chain-C6 adsorbed on Al/Co-terminated CoAl(110) (chain-C6: a chain of bare carbon atoms) was studied in r²SCAN+rVV10//rev-vdW-DF2 (remark: the same calculation in rev-vdW-DF2 missed its lab check; the slab's lower magnetic state isn't used), where its E_f (vs. CH₄(g), H₂(g)) equals 10.90 eV.
Within B3LYP-D4/C-PCM with no outer waters, [VO₂(C₂H₄NO₂)(H₂O)](aq) (distorted trigonal bipyramidal, singlet, ligand bound by 1 amine N and 1 carboxyl O; ligand, in any protonation state: glycinate) is found to have an O-H bond distance (most positive H) of 0.973 Å, a zero-point vibrational energy of 270.2 kJ/mol and a CN(V) of 5.
An O atom (in C2H6InO3; bonded to 2 O) of the adsorbed product of the step O-InMe2* + O3 → O-InMe(CH2-OOOH)* (earlier: InMe3 binds at O-H and loses Me as CH4) on α-cristobalite SiO₂(101) surface with 4.9 single silanol groups per nm² (0.61 nm⁻² coverage) was studied in r²SCAN ΔSCF on r²SCAN+rVV10 geometries (remark: not checked against measurements; the product may have lower forms; less sure, as electrons probably drifted into a level that the hole pulls down), where its core-level O 1s binding-energy shift (relative to O bonded to 2 O in gaseous O3) equals -7.05 eV and its final-state (screening) part of the O 1s shift (relative to O bonded to 2 O in gaseous O3) equals -2.54 eV.
polar o-Hf₀.₅Zr₀.₅O₂ with 12.5% of the cations replaced by La and 3.12% of the O sites left vacant as compensation (biaxially strained (+2%) (111) film, one Hf₁₄Zr₁₄La₄O₆₂ special quasi-random supercell, monodomain state, direction 1 the long axis and direction 3 the polar axis, with P measured from fluorite) was studied in DFT-LDA (remark: not checked against measurements; the polar phase is strongly distorted), where its clamped-film piezoelectric coefficient d33,f along the film normal equals 1.10 pm/V.
Within r2SCAN meta-GGA, wurtzite AlN doped with 16.7% Y on the cation sites ((0001) film, +1% epitaxial strain, one Al₄₀Y₈N₄₈ SQS supercell) (remark: the same calculation in r2SCAN+rVV10 missed its lab check) is found to have an electromechanical coupling coefficient k_t² of 11.5 %.
Within rev-vdW-DF2, Ir(CH₂CHCH₂)(CO)₃(ads) → Ir(CH₂CHCH₂)(CO)₂(ads) + CO(ads) on Ir(111) (remark: this method missed its lab check; a bond is so stretched that an adsorbate may be little more than its pieces; a ligand is bound by another atom than usual; it probably has a faster way to split) is found to have a reaction barrier measured from the adsorbed reactant of 0.07 eV.
Within ωB97M-V/SMD//B3LYP-D4, the aqueous GeH₂(SiH₃)-OH + HF + H₃O⁺ reaction (Ge–O cleavage, SiGe cluster model) (3 extra explicit H2O, [preassociated etchant] = 1 M, associative mechanism) (remark: this method missed its lab check; rough, as its top isn't a saddle) is found to have a gas-phase electronic contribution to the activation free energy at 25 °C of -43.8 kJ/mol, a continuum solvation contribution to ΔG‡ at 25 °C of 15.6 kJ/mol, a zero-point energy contribution to the Gibbs free energy of activation at 25 °C of 8.1 kJ/mol, a ΔH_therm contribution to ΔG‡(25 °C) of 3.7 kJ/mol and an entropy correction (-TΔS) to the Gibbs activation energy at 25 °C of 42.4 kJ/mol.
Within DFT-LDA, Al-substituted Ga₀.₇₅Sc₀.₂₅N in the layered hexagonal phase, kept flat, with Al at 25% cation-site occupancy (unstressed, disorder represented by a single Ga₂₄Sc₁₂Al₁₂N₄₈ quasirandom cell) is found to have an a of 3.386 Å and a lattice parameter c of 4.404 Å.
CH₂ adsorbed on a (0001) ruthenium surface already carrying 1.9 ethylcyclopentadienyl ligands per square nanometer (1.59 nm² of surface per periodic cell) was studied in r²SCAN+rVV10//rev-vdW-DF2 (remark: the same calculation in rev-vdW-DF2 missed its lab check on clean surfaces), where its E_f (vs. CH₄(g), H₂(g)) equals 0.50 eV.
the Al(CH₃)₂* + TiCl₄* → Al(CH₃)₂Cl* + TiCl₃* step on the (110) surface of Al₃Ti with Al termination was studied in rev-vdW-DF2 (remark: this method puts whole depositions too far uphill; an adsorbate has partly split), where its Δ_rE for separately adsorbed species equals 0.46 eV.
Within r2SCAN meta-GGA, an O atom (bonded to 2 In, 1 Ga and 1 Zn; 3.59 Å from the defect) at an O vacancy (charge +2; the missing O was bonded to 2 In and 1 Zn; nearest metals Zn at 2.8 Å, In at 2.9 Å, Zn at 3.2 Å, In at 3.3 Å and Ga at 3.6 Å) in low-density a-InGaZnO₄ model with ρ = 5.53 g·cm⁻³ (remark: not checked against measurements; a learned potential made the glass; without the cell's charged background, about 0.2 eV higher per unit of positive charge; with the core hole its sign may differ) is found to have an O 1s BE shift (initial state only) vs. mean O BE of the defect-free film of 0.12 eV and an initial-state oxygen 1s core-electron binding energy minus that of the same atom without the defect of 0.09 eV.
Within rev-vdW-DF2, the reaction Rh(C₂H₅)(PF₃)₂* + H* → Rh(PF₃)₂* + C₂H₆* on the Rh(111) surface (remark: this method missed its lab check) is found to have an E_a relative to separately adsorbed reactants of 0.71 eV.